Simulation summary

trigonal ScAlMoO6 (#149), temperature: 300 by Boltzmann equation in r2SCAN+U => r2SCAN+U direction-averaged lattice thermal conductivity κ_L at 300 K 5.08 W/(m K), lattice thermal conductivity along the least conductive direction at 300 K (BTE, r2SCAN+U) 4.66 W/(m K), ratio of maximum to minimum directional lattice thermal conductivity at 300 K from the Boltzmann transport equation with r2SCAN+U 1.14, mean relative phonon linewidth at 300 K (r2SCAN+U) 3.3 %, relative contribution of phonon coherences to the lattice thermal conductivity at 300 K (BTE, r2SCAN+U) 9 %
MnF3 (C2/c), temperature: 300 by Boltzmann equation in r2SCAN+U (remark: without scattering by spins) => r2SCAN+U direction-averaged lattice thermal conductivity κ_L at 300 K 4.63 W/(m K), lattice thermal conductivity along the least conductive direction at 300 K (BTE, r2SCAN+U) 3.34 W/(m K)